Computed values

Calculations on a Si dangling bond (backed by two Si and one O) with added F near the interface of HfO2/SiO2 on Si(001) (model 2) (d = 0.6 Å into Si, interface 1: upper Si(001)/SiO₂) with HSE (remark: one site in one model; the site was built around H, so may be tight; a lower structure may be missing; not checked against measurements) yield a binding energy (positive = bound) relative to interstitial F located 6.6 Å into the Si, with the Fermi level at the Si valence band maximum of 2.74 eV, a binding energy with respect to the fluorine interstitial 6.6 Å deep in the silicon (positive when bound) for a Fermi level in the middle of the silicon band gap of 3.55 eV and an energy released on capture of an interstitial F atom from 6.6 Å inside the Si (EC − EF = 0 in Si) of 3.56 eV.